Simulation summary

Within r2SCAN+rVV10, the reaction Si-O + HBr → Si-Br + H-O of one molecule with one Si-O bond in Si36O75H6 model of amorphous SiO2 with a 1:6 OH-to-Si ratio (at one 1.61 Å bond picked for a low product, with the attacked Si bonded to 4 O, and the leaving O to 2 Si at an angle of 141° to the bond, with the molecule beside it, before it reacts) (remark: the glass is a bond-switching model) is found to have a Bader charge of the attacked Si of 3.27 e, a Bader charge of the leaving O of -1.64 e, a Bader charge of the molecule's Br of -0.10 e and a Bader charge of the transferred H of 0.13 e.
Within r2SCAN+rVV10, the reaction Si-O + HBr → Si-Br + H-O of one molecule with one Si-O bond in H-free amorphous silicon oxycarbide with 9 at.% C (Si42C10O64 model) (at one 1.67 Å bond picked as typical, with the attacked Si bonded to 3 O and 1 C, and the leaving O to 2 Si at an angle of 131° to the bond, before the molecule comes) (remark: the glass is a bond-switching model) is found to have a Bader charge of the attacked Si of 3.09 e and a Bader charge of the leaving O of -1.62 e.
Within r2SCAN+rVV10, the reaction Si-F + H2S → Si-SH + HF of one molecule with one Si-F bond in Si36F8O68 model of FSG (SiOF) containing 7 atom % F (at one 1.58 Å bond picked as typical, with the attacked Si bonded to F at 1.58, O at 1.60, O at 1.62 and O at 1.62 Å, and the leaving F to 1 Si, with the molecule beside it, before it reacts) (remark: the glass is a bond-switching model) is found to have a Bader charge of the attacked Si of 3.28 e, a Bader charge of the leaving F of -0.85 e, a Bader charge of the molecule's S of 0.10 e and a Bader charge of the transferred H of -0.03 e.
Within r2SCAN+rVV10, the reaction Si-O + HCl → Si-Cl + H-O of one molecule with one Si-O bond in amorphous MgSiO3 (at one 1.6 Å bond picked as typical, with the attacked Si bonded to 4 O, and the leaving O to 1 Si and 2 Mg at angles of 103° and 137° to the bond, before the molecule comes) (remark: a learned potential made the glass) is found to have a Bader charge of the attacked Si of 3.22 e and a Bader charge of the leaving O of -1.62 e.
Within r2SCAN+rVV10, the reaction Si-O + HCl → Si-Cl + H-O of one molecule with one Si-O bond in borophosphosilicate glass with three B and two P to 14 Si (modelled as Si28B6P4O75) (at one 1.62 Å bond picked for a low transition state, with the attacked Si bonded to 4 O, and the leaving O to 2 Si at an angle of 137° to the bond, in the product) (remark: the glass is a bond-switching model) is found to have a Bader charge of the attacked Si of 3.19 e, a Bader charge of the leaving O of -1.46 e, a Bader charge of the molecule's Cl of -0.75 e and a Bader charge of the transferred H of 0.66 e.
Within r2SCAN+rVV10, the reaction Si-C + H2 → Si-H + H-C of one molecule with one Si-C bond in hydrogenated a-SiCN containing 21 atom % H (Si46N32C26H28 supercell) (at one 1.9 Å bond picked as typical, with the attacked Si bonded to 3 N and 1 C, and the leaving C to 1 H and 3 Si at angles of 87°, 123° and 136° to the bond, with the molecule beside it, before it reacts) (remark: the glass is a bond-switching model) is found to have a Bader charge of the attacked Si of 3.01 e, a Bader charge of the leaving C of -2.06 e, a Bader charge of the molecule's attacking H of -0.07 e and a Bader charge of the transferred H of 0.05 e.
Within r2SCAN+rVV10, the reaction Si-O + HCl → Si-Cl + H-O of one molecule with one Si-O bond in Hf2Si2O5N2 (amorphous) (at one 1.61 Å bond picked for a low transition state, with the attacked Si bonded to 3 O and 1 N, and the leaving O to 2 Si at an angle of 176° to the bond, in the product) (remark: a learned potential made the glass; the attacked bond doesn't fully break) is found to have a Bader charge of the attacked Si of 3.15 e, a Bader charge of the leaving O of -1.54 e, a Bader charge of the molecule's Cl of -0.76 e and a Bader charge of the transferred H of 0.66 e.
Within r2SCAN+rVV10, the reaction Si-O + CH3OH → Si-OCH3 + H-O of one molecule with one Si-O bond in porous organosilicate glass (SiCOH) with a CH3:Si ratio of 2:3 (Si27C18O45H54 model) (at one 1.61 Å bond picked as typical, with the attacked Si bonded to 4 O, and the leaving O to 2 Si at an angle of 143° to the bond, at the transition state) (remark: the glass is a bond-switching model; the highest of 2 saddles) is found to have a Bader charge of the attacked Si of 3.26 e, a Bader charge of the leaving O of -1.44 e, a Bader charge of the molecule's O of -1.38 e and a Bader charge of the transferred H of 0.64 e.
The reaction Si-Si + H2 → Si-H + H-Si of one molecule with one Si-Si bond in silicon-rich amorphous SiN:H containing 13 at.% hydrogen (modeled as Si52N56H16) (at one 2.26 Å bond picked for a low transition state, with the attacked Si bonded to 3 N and 1 Si, and the leaving Si to 3 N and 1 Si at angles of 96°, 109° and 122° to the bond, in the product) was studied in r2SCAN+rVV10 (remark: the glass is a bond-switching model), where its Bader charge of the attacked Si equals 2.95 e, its Bader charge of the leaving Si equals 3.03 e, its Bader charge of the molecule's attacking H equals -0.65 e and its Bader charge of the transferred H equals -0.72 e.
Within r2SCAN+rVV10, the reaction Si-N + HCl → Si-Cl + H-N of one molecule with one Si-N bond in Si4O5N2 (amorphous) (at one 1.73 Å bond picked as typical, with the attacked Si bonded to 2 O and 2 N, and the leaving N to 3 Si at angles of 123° and 125° to the bond, at the transition state) (remark: a learned potential made the glass; the attacked bond doesn't fully break; a higher saddle may lie on the way) is found to have a Bader charge of the attacked Si of 3.16 e, a Bader charge of the leaving N of -2.16 e, a Bader charge of the molecule's Cl of -0.63 e and a Bader charge of the transferred H of 0.47 e.
The reaction Si-C + HBr → Si-Br + H-C of one molecule with one Si-C bond in amorphous SiOCN with 11 at.% H (Si40O40N18C10H14 model) (at one 1.88 Å bond picked as typical, with the attacked Si bonded to 2 O, 1 N and 1 C, and the leaving C to 2 H and 2 Si at angles of 106°, 106° and 129° to the bond, at the transition state) was studied in r2SCAN+rVV10 (remark: the glass is a bond-switching model), where its Bader charge of the attacked Si equals 3.10 e, its Bader charge of the leaving C equals -1.23 e, its Bader charge of the molecule's Br equals -0.62 e and its Bader charge of the transferred H equals 0.25 e.
Within r2SCAN+rVV10, the reaction Si-O + HBr → Si-Br + H-O of one molecule with one Si-O bond in amorphous SiO2 structure of typical density obtained via bond-switching moves (at one 1.64 Å bond picked for a low transition state, with the attacked Si bonded to 4 O, and the leaving O to 2 Si at an angle of 113° to the bond, with the molecule beside it, before it reacts) (remark: the glass is a bond-switching model) is found to have a Bader charge of the attacked Si of 3.25 e, a Bader charge of the leaving O of -1.64 e, a Bader charge of the molecule's Br of -0.16 e and a Bader charge of the transferred H of 0.17 e.